{"compound": "α-cristobalite SiO2(101) with 4.9 Q³ silanols/nm²", "system": "O atom (bonded to W) of intact adsorbed WOF4, coverage 0.61 per nm²", "method": "r²SCAN ΔSCF on r²SCAN+rVV10 geometries", "remark": "its lab check passed, but had no case like this", "O 1s XPS binding energy referred to the vacuum level of the surface before adsorption and calibrated to a single measured peak [eV]": 538.24, "oxygen 1s core-electron binding energy shift (ΔCEBE) from the same level in the substrate [eV]": 0.27, "O 1s BE shift from the substrate line (initial-state part only) [eV]": 1.05, "O 1s final-state shift vs. the substrate line [eV]": -0.78}